We ran ωB97M-V//r²SCAN+rVV10 on SiCl4 on alpha-cristobalite SiO2(101) bearing 4.9 surface OCH3 groups per nm² (undissociated, 0.61 molecules/nm²) (remark: not checked against measurements; distant slab atoms move, so it may depend on the cell's size; at best metastable, as a reacted form is lower in r2SCAN+rVV10) and found that its adsorption energy (negative if bound) is -0.43 eV.